GGA-PBE run on (1 0 0) orthorhombic zinc silicon nitride surface, 7.9-Å-thick slab finished: surface energy σ = 1.8 J m-2